TaCu2 (P63/mmc) by PBEsol → formation energy 0.2 eV/atom
orthorhombic RhAsTe (Pmn2_1) by r2SCAN-L → density of states within about 0.2 eV of the Fermi level 0.117 states/eV per atom
orthorhombic Cu2ZnSiSe2Te2 (Fmm2) by PBEsol → lowest optical phonon at the zone centre (negative if imaginary) 50.88 cm⁻¹
tetragonal YCoAl5 (P4/mmm), [100] axis strained uniaxially by +2% by PBEsol → density of states within about 0.2 eV of the Fermi level 0.278 states/eV per atom, energy relative to the unstrained cell 3.999 meV/atom, uniaxial stress, positive in tension 3.763 GPa
rhombohedral Hg7S4Se3 (R3m) by Stillinger-Weber (force field) → lowest optical phonon at the zone centre (negative if imaginary) 20.86 cm⁻¹
rhombohedral ordered HgS0.5Se0.25Te0.25 (R3m) by HSE06 → calculated band gap 0.0 eV
orthorhombic Ti2IrSi2 (Immm) by PBEsol → lowest optical phonon at the zone centre (negative if imaginary) 137.2 cm⁻¹, electron-phonon coupling constant λ 0.615, electrons' mean free path at 300 K 2.721 nm
CuAgCdSiTe4 (I-4) by HISS → calculated smallest direct gap 1.495 eV
monoclinic GeSe2O6 (P2_1/c), biaxial ε∥ = +1%, (100) plane by PBEsol → lowest optical phonon at the zone centre (negative if imaginary) 74.72 cm⁻¹, mean electronic relative permittivity 3.624, long-wavelength refractive index (mean over directions) 1.904
tetragonal BiCuSeO (P4/nmm), biaxial ε∥ = +0.75%, (001) plane by r2SCAN (remark: without LO-TO splitting) → highest zone-center phonon 408 cm-1
tetragonal PdGaIn4 (P4/mmm) by HSE06 → calculated band gap 0.0 eV
rhombohedral VCr3S6 (R-3) by HISS (remark: not the ground state) → electron effective mass 0.63 m_e